Calculated properties

orthorhombic Nb3Ru2Al7 [Fmmm], -1% equibiaxial strain in (100)
functional: PBEsol
density of states within about 0.4 eV of the Fermi energy: 0.690 states/eV per atom
ΔE vs. the undeformed cell: 3.149 meV per atom
half-trace of the in-plane stress tensor (compression negative): -3.094 GPa

orthorhombic Fe3RhCo2 [Pmma], uniaxial strain ∥ [001]: +0.8%
functional: PBE
density of states within about 0.4 eV of the Fermi energy: 0.824 states/eV per atom
spin polarization near EF: -57.69 %
maximum atom-resolved spin moment: 2.965 Bohr magnetons
ΔE vs. the undeformed cell: 0.241 meV per atom
tension-positive uniaxial stress: 0.888 GPa

HfVS4 [Pc]
functional: r2SCAN
density of states within about 0.4 eV of the Fermi energy: 0.271 states/eV per atom
spin polarization near EF: 90.30 %
maximum atom-resolved spin moment: 1.344 Bohr magnetons

TiSnSe4 [Imma]
functional: LDA
density of states within about 0.4 eV of the Fermi energy: 0.392 states/eV per atom

CoWP [Pnma], at 6 GPa
functional: PBE+SOC
density of states within about 0.4 eV of the Fermi energy: 0.625 states/eV per atom

tetragonal MnCoNi [I4mm]
functional: PBEsol
density of states within about 0.4 eV of the Fermi energy: 1.225 states/eV per atom
maximum atom-resolved spin moment: 2.135 Bohr magnetons

Au3Ag4In5 [P3m1], -1% biaxial strain in the (0001) plane
functional: optB88-vdW
density of states within about 0.4 eV of the Fermi energy: 0.325 states/eV per atom

orthorhombic InAs [Immm]
functional: PBE+SOC
density of states within about 0.4 eV of the Fermi energy: 0.501 states/eV per atom

tetragonal NaLaVO4 [I4mm], spin-polarized, FM
functional: LDA
remark: doubtful
density of states within about 0.4 eV of the Fermi energy: 0.389 states/eV per atom
spin polarization near EF: 61.36 %

MgCr4Se8 [R3m]
functional: PBE
density of states within about 0.4 eV of the Fermi energy: 0.419 states/eV per atom
spin polarization near EF: 73.70 %
maximum atom-resolved spin moment: 2.896 Bohr magnetons

monoclinic ordered PtS0.75Se0.75Te0.5 [Pm], uniaxial strain ∥ [010]: +1.6%
functional: r2SCAN
density of states within about 0.4 eV of the Fermi energy: 0.191 states/eV per atom

orthorhombic AuAg9In2 [Cmmm], strained +3.38% in shear between [001] and [010]
functional: LDA
density of states within about 0.4 eV of the Fermi energy: 0.295 states/eV per atom

trigonal Hf3Nb2Se8Te2 [P3m1]
functional: r2SCAN+rVV10
density of states within about 0.4 eV of the Fermi energy: 0.369 states/eV per atom

trigonal Ga3B3N5Sb [P3m1]
functional: PBE+D3
density of states within about 0.4 eV of the Fermi energy: 0.092 states/eV per atom

tetragonal HfV2H4 [I41/a], -1% equibiaxial strain in (100)
functional: PBE
density of states within about 0.4 eV of the Fermi energy: 0.481 states/eV per atom
ΔE vs. the undeformed cell: 1.370 meV per atom
half-trace of the in-plane stress tensor (compression negative): -2.497 GPa

hexagonal VNb5N6 [P-6m2], -2% equibiaxial strain in (11-20)
functional: WC
density of states within about 0.4 eV of the Fermi energy: 0.276 states/eV per atom